First-principles data

With r2SCAN, we obtain for the (100) surface of MgAuCu2 [I4/mmm] (3.9 Å film) a γ_surf of 1.26 J m-2.
With r2SCAN, we obtain for a Ra-on-La substitution (Ra_{La}) in a sheet of LaTlI (sublattice concentration 1/8) (remark: doubtful: a reported test of magnetic order or of stability may not show what is said of it) a substitution energy of 0.30 eV.
With r2SCAN+SOC, we obtain for Y3Pt [Pnma] (remark: doubtful: it includes the strain energy of another functional's geometry) an enthalpy of formation of -0.77 eV/atom.
With r2SCAN+SOC, we obtain for the La4RuIr (100) surface [Cmmm, no. 65] (9.4 Å thick layer) a work function of 2.56 eV.